thermal ALD of Ru on Ru(0001) using RuO4 and (CH3)3CNH2, doses: 10 Pa for 2 s then 100 Pa for 10 s, with 5 s purges / a mean-field microkinetic model on optB88-vdW//rev-vdW-DF2 (worse than guessing on published processes) (remark: this model missed its lab check; no growth of Ru, with solid RuO2 favoured; that may be false, as this functional puts deposition too far uphill; not yet steady) / net Ru loading per cycle at T = 100 °C 0.00 atoms/nm²